compound; space group; system; method; remark; result
otherwise hydrogen-covered 4H-SiC(000-1); -; reaction SiHCl3(g) → SiCl3* + H* (dissociative adsorption) at two neighbouring top atoms (bare C and bare C), periodic surface cell, 0.98 nm²; rev-vdW-DF2//r2SCAN+rVV10; not checked against measurements; "adsorption energy before reaction (negative if bound) -0.41 eV; energy of reaction, from isolated reactants to product -4.41 eV"
freestanding (211)-oriented antipolar Pbca HfO2 thin film with a thickness of 5 cation layers; -; planes indexed using lattice constants 10.0, 5.2, 5.0 Å, after adsorption of 8 H2O on each face of the 89 Å² cell; r2SCAN on r2SCAN+rVV10 geometries; "not checked against measurements; some molecules are loosely bound and turn easily; sensitive to the arrangement of H"; magnitude of the vacuum-level offset between the two faces 0.01 eV
(001)-oriented SnF4 surface; -; reaction Sn(acac)* + F* + Hacac(g) → Sn(acac)2* + HF(g) at a top Sn atom (originally bonded to 6 F), 1.65 nm^2 surface supercell; r2SCAN+rVV10; not checked against measurements; reaction energy ΔE for taking up the ligand 0.12 eV
Ta(110)-supported Sn5 cluster; -; before reaction with the surface; DFT (PBEsol); the same calculation in r2SCAN+rVV10 missed its lab check; energy of the heaped or upright form less the flat-lying form 0.84 eV
an extra La atom in organosilicate glass (SiCOH) with two methyl groups to three Si; -; mean over cells' lowest sites; DFT (r2SCAN); "not checked against measurements; the glass is a bond-switching model"; "trap level Et − Ev (+2/+1) 1.75 eV; trap level Et − Ev (+1/0) 4.99 eV"
*Al(N(CH3)2)2 + *CuCl → *Al(N(CH3)2)2Cl + *Cu over θ-CuAl2(001) (Al-terminated); -; -; RPBE//rev-vdW-DF2; the barrier may be too low, as DFT didn't follow the whole path; activation barrier with respect to the separately adsorbed reactants 0.45 eV
reaction (Cp)* → cyclo[CCHCHCHCH]* + H* on Al-terminated γ-TiAl(110); -; -; harmonic transition-state theory on optB88-vdW//rev-vdW-DF2; the same calculation in rev-vdW-DF2 missed its lab check on barriers; "log10 kf(200 °C) in s⁻¹ 2.5; log10 kf(300 °C) in s⁻¹ 4.2; log10 kf(400 °C) in s⁻¹ 5.5; log10 of the site-normalized backward rate constant in s⁻¹ at unit coverages, 300 °C 4.0"
pristine Mo(110); -; "O atom (bonded to S, and to Mo of the surface; one of 2 alike) of intact adsorbed MeSO3H, adsorption density 0.89 nm⁻²"; r2SCAN ΔSCF on r2SCAN+rVV10 geometries; "not checked against measurements; at best metastable, as a reacted form is lower"; "core-level O 1s binding-energy shift (relative to O bonded to S in gaseous MeSO3H, after adding the adsorbate-free surface's work function) -0.61 eV; initial-state part of the O 1s shift (relative to O bonded to S in gaseous MeSO3H, after adding the adsorbate-free surface's work function) 2.27 eV; final-state (screening) part of the O 1s shift (relative to O bonded to S in gaseous MeSO3H, after adding the adsorbate-free surface's work function) -2.88 eV"
Re3As7; Im-3m; cell and coordinates from the r²SCAN meta-GGA; r2SCAN + spin-orbit coupling; -; product of bulk resistivity and electron mean free path, ρ₀λ, for constant mean free path 65.6 ×10⁻¹⁶ Ω m²
monoclinic (P21/c) HfO2 with Lu on 6.25% of the cation sites and Nb on 6.25% of the cation sites; -; stress-free, one quasi-random Hf28Lu2Nb2O64 cell; DFT (PBEsol); not checked against measurements; "shortest edge length of the pseudo-cubic unit cell 5.100 Å; intermediate pseudocubic lattice parameter 5.179 Å; largest of the three pseudocubic cell lengths 5.274 Å"
bare Ru(10-10); -; etch step NF3(g) → F (on 1 Ru) + NF2 (on 1 Ru) (NF3 breaking its N-F bond), 0.92 nm² cell; RPBE//r2SCAN+rVV10; "not checked against measurements; its electronic state is in doubt; r2SCAN+rVV10's magnetism here may be an artefact"; reaction energy referenced to the separated reactants -2.48 eV
product complex of the gas-phase silylation Cu(hfac)(vtms) + SiH4 → Cu(SiH3)(vtms) + Hhfac; -; "singlet; Hhfac: hexafluoroacetylacetone (enol), hfac: hexafluoroacetylacetonate, vtms: vinyltrimethylsilane, SiC5H12"; ωB97X-D3(BJ); -; "H-O bond distance (bond that forms during the reaction) 1.00 Å; MBO(H–O) for the bond formed during the reaction 0.87"